First-principles data

When interstitial Cu at the Sb core of the 90° Shockley partial in GaSb (F-43m, no. 216) (Burgers vector 1/6⟨112⟩, line along ⟨110⟩, glide plane (111), core structure: glide set, with the double-period reconstruction, one defect per 17.3 Å of line) is calculated with r2SCAN (remark: this method missed its lab check in Si; the core shifts or is rebuilt, so it depends on the defects' spacing; includes the potential of a charged line, which depends on the cell), the segregation energy from the bulk (charge state +1) to the dislocation core (charge state -3), Fermi level at mid-gap, sign chosen so that positive means attraction is 1.17 eV.

When the reaction Ru(acac)(CO)* → Ru(CO)* + acac* on Al/Ru-terminated RuAl(110) (acac: acetylacetonate) is calculated with RPBE//rev-vdW-DF2 (remark: the saddle has no imaginary mode on a rigid slab), the reaction barrier measured from the adsorbed reactant is 0.71 eV.

When an In atom (bonded to 5 O; to 6 O without the defect; 2.45 Å from the defect) at an O vacancy (charge +2; the missing O was bonded to 3 In and 1 Ga; nearest metals In at 2.1 Å, Ga at 2.4 Å, In at 2.5 Å, In at 2.7 Å and Ga at 3.3 Å) in a-In-Ga-O (cation ratio In:Ga = 3:1) is calculated with r2SCAN (remark: such values missed their lab check, which had only other elements; a learned potential made the glass), the ¹¹⁵In C_Q is 207 MHz and the asymmetry parameter of the nuclear quadrupole interaction is 0.12.

When migration of the iron interstitial in WN (Pm-3m, no. 221) is calculated with r2SCAN, the Q_B(Fe, TS) from Bader charge analysis is 0.47 e, the magnetic moment of Fe at the transition state is 1.47 Bohr magnetons, the relaxation volume ΔV_rel at the transition state is 15.7 Å³, the closest Fe-N contact in the saddle-point configuration is 1.92 Å and the closest Fe-W contact in the saddle-point configuration is 2.13 Å.

When an added In atom in a-Ru50Ti50 (geometry-optimized from the largest cavities, site average) is calculated with r2SCAN (remark: not checked against measurements; a learned potential made the glass), the E_sol vs. bulk In is 0.15 eV.

When O diffusing through the bulk of bcc Nb is calculated with r2SCAN (remark: this method missed its lab check), the Q = E_f + E_m (E_f = 0 if no defect must form) is 1.10 eV.

When the band of the Si-H stretch of SiH bonded to Si (one mode per cell) at the reacting site after the step SiH2Cl* → SiH* + HCl(g) (at two bonded surface atoms (Si-SiH2Cl and Si-H)) on otherwise hydrogen-terminated Si(110) surface (A_cell = 1.3 nm²) is calculated with rev-vdW-DF2 (remark: not checked against measurements; the product may have lower forms), the surface-normal component of the infrared intensity per cell is 7.6 km/mol.

We ran HSE06 on Li on Al's site next to Ti on Al's site in wurtzite AlN (P63mc) (charge -2, spin 1/2, about Cs symmetry, nucleus: N with 3 Al at 1.86 to 1.87 Å and 1 Ti at 2.16 Å, 2.16 Å from the atom with the most spin) and found that its p-projected spin magnetization within the atom's PAW sphere is 0.001 electrons.

We ran HSE06 on r2SCAN geometries on an In atom (bonded to 5 O; 3.98 Å from the defect) at an O vacancy holding one H (charge +1; as H on metal; the missing O was bonded to 2 In and 2 Zn; nearest metals Zn at 1.9 Å, In at 2.0 Å, Zn at 2.3 Å, In at 2.4 Å and Zn at 3.3 Å) in amorphous In-Zn oxide (In:Zn = 1:2) (remark: such values missed their lab check, which had only other elements; a learned potential made the glass) and found that its ¹¹⁵In C_Q is 267 MHz.

When an O atom (bonded to 2 In and 2 Ga at 1.87 to 2.23 Å) in a-InGaZnO (In:Ga:Zn = 2:3:1) (quenched structure 6, no defects) is calculated with HSE06 on r2SCAN geometries (remark: such values missed their lab check; a learned potential made the glass), the NQCC C_Q for ¹⁷O is 1.29 MHz.

We ran rev-vdW-DF2 on an ordered monolayer of the carboxylic acid C7H5F9O2 (R-COOH → RCOO* + ½ H2, R = 1H,1H,2H,2H-perfluorohexyl) on clean tungsten (110) surface (Γ = 3.54 molecules nm⁻², 1/cell) (remark: this kind of calculation missed its lab check; a carboxylate has bent over, and binds through its carbon too) and found that its film thickness from the topmost atom of the uncoated substrate to the topmost atom of the monolayer, ignoring hydrogen is 9.3 Å.

We ran HSE06 on an aluminum dopant on a titanium site (Al_{Ti}) in Pb2ZrTiO6 (R3m, no. 160) and found that its displacement of Al from the lattice site in charge state +1 is 0.15 Å.